At the ωB97M-V/SMD//B3LYP-D4 level, Hf–O bond cleavage in Hf(OH)3-OHf(OH)3 (a cluster model of HfO2) by HF in aqueous solution (explicit solvation by 3 further H2O, 1 mol dm⁻³ etchant, mechanism in which the metal first coordinates the new ligand) (remark: this method missed its lab check; the metal has fewer neighbors than in many solids, so may react far more easily than its film; the metal may hold too few waters; ωB97M-V's barriers on metals are below measured ones; forms with a further bridge, which can be much lower, were left out) shows a gas-phase electronic part of the Gibbs energy barrier at 25 °C of 94.0 kJ/mol, a continuum solvation part of the Gibbs energy barrier at 25 °C of -38.6 kJ/mol, a zero-point part of the Gibbs energy barrier at 25 °C of -1.0 kJ/mol, a thermal enthalpy part of the Gibbs energy barrier at 25 °C of -3.7 kJ/mol and an entropic (-TΔS) part of the Gibbs energy barrier at 25 °C of 7.5 kJ/mol.
At the RPBE on rescaled r2SCAN geometries (VASP) level, Re on Al's site at the coherent twin boundary on (111) in Al (space group Fm-3m) (relative to its site in the bulk) (remark: not checked against measurements; the reference site may not be converged) shows a site energy (0.0 Å from the fault's middle, in hexagonal stacking) of -0.024 eV and a site energy (2.3 Å from the fault's middle, in cubic stacking) of 0.253 eV.
According to DFT (PBEsol), B1-phase ZnO with Cd occupying 33.3% of cation sites (cell and ions relaxed to zero stress, single Zn32Cd16O48 SQS cell) (remark: the same calculation in r2SCAN+rVV10 missed its lab check) has an energy relative to the wurtzite phase of 160.0 meV per formula unit.
At the HISS level, a substitutional fluorine impurity (F_O) in amorphous In-Ga-Zn-O of composition In:Ga:Zn = 3:2:1 (on a threefold-coordinated O site with In neighbors at 2.08, 2.13 and 2.27 Å in the pristine host) (remark: a learned potential made the glass; not checked against measurements; one site in one model) shows a transition level below conduction band (+1/-1) of -0.17 eV.